Computed values

When Ni3Sn (I4/mmm, no. 139) ((110)-plane biaxial strain: -3%, cell clamped out of plane) is calculated with r²SCAN+rVV10, the electronic DOS in a window of about ±0.2 eV centered on the Fermi energy is 0.542 states/eV per atom, the average Fermi velocity is 4.608 10⁵ m/s, the strain energy is 33.87 meV/atom and the half-trace of the in-plane stress tensor (compression negative) is -15.52 GPa.
We ran hybrid DFT (HSE06) on HfRu3N4 (Pm-3m) and found that its electronic DOS in a window of about ±0.2 eV centered on the Fermi energy is 0.319 states/eV per atom, its spin polarisation in the vicinity of the Fermi level is -63.78 % and its highest spin moment of any atom is 0.728 μ_B.
When W2GaSi3 (P4mm, no. 99) is calculated with DFT (r2SCAN), the electronic DOS in a window of about ±0.2 eV centered on the Fermi energy is 0.305 states/eV per atom, the direction-averaged Drude plasma frequency is 3.634 eV, the ωp (basal plane) is 4.167 eV, the ωp ∥ c is 2.214 eV, the product of resistivity and electron mean free path, averaged over directions is 18.74 10⁻¹⁶ Ω m² and the (ρλ)_ab is 14.44 10⁻¹⁶ Ω m².
We ran AM05 on CGeSi6 (R3m, no. 160) and found that its electronic DOS in a window of about ±0.2 eV centered on the Fermi energy is 0.059 states/eV per atom.
We ran DFT (LDA) on Ca2YS3 (P-3m1, no. 164) (+3% uniaxial strain parallel to [0001]) and found that its electronic DOS in a window of about ±0.2 eV centered on the Fermi energy is 0.205 states/eV per atom, its strain energy is 5.726 meV/atom and its stress along the uniaxial loading direction (positive for tension) is 3.017 GPa.
We ran OFR2 on Lu2ScZrP4 (P2/m, no. 10) and found that its electronic DOS in a window of about ±0.2 eV centered on the Fermi energy is 0.216 states/eV per atom.
When Ta3ZrN4 (P-6m2, no. 187) (at the lattice parameters of Ta3NbN4) is calculated with rev-vdW-DF2, the electronic DOS in a window of about ±0.2 eV centered on the Fermi energy is 0.269 states/eV per atom.
We ran DFT (PBEsol) on V2W (I4/mmm) and found that its electronic DOS in a window of about ±0.2 eV centered on the Fermi energy is 1.140 states/eV per atom, its average Fermi velocity is 4.313 10⁵ m/s, its direction-averaged Drude plasma frequency is 7.291 eV, its ωp (basal plane) is 7.583 eV, its ωp ∥ c is 6.668 eV and its product of resistivity and electron mean free path, averaged over directions is 4.902 10⁻¹⁶ Ω m².
When SrIrCuZn (R3m, no. 160) (-1.5% uniaxial strain parallel to [1-100]) is calculated with mBEEF, the electronic DOS in a window of about ±0.2 eV centered on the Fermi energy is 0.418 states/eV per atom and the average Fermi velocity is 5.010 10⁵ m/s.
When TiHfCN (P4mm, no. 99) is calculated with HSEsol+SOC, the electronic DOS in a window of about ±0.2 eV centered on the Fermi energy is 0.177 states/eV per atom.
We ran hybrid DFT (HSE06) on Ti3Ta (Cmcm) (on the lattice of Ti3V) and found that its electronic DOS in a window of about ±0.2 eV centered on the Fermi energy is 0.679 states/eV per atom.
We ran r²SCAN+SOC on Sr5Mg (P-6m2, no. 187) and found that its electronic DOS in a window of about ±0.2 eV centered on the Fermi energy is 1.314 states/eV per atom.